{"formula": "MnZrS3", "sg": "P21/m", "xc": "HSE03", "total magnetic moment per atom [μB per atom]": 1.00}
{"formula": "CaIn2SnTe4", "sg": "P2/m", "case": "neutral Ca interstitial, 32-atom cell", "xc": "r2SCAN meta-GGA", "greatest distance moved by any host atom [Å]": 0.529}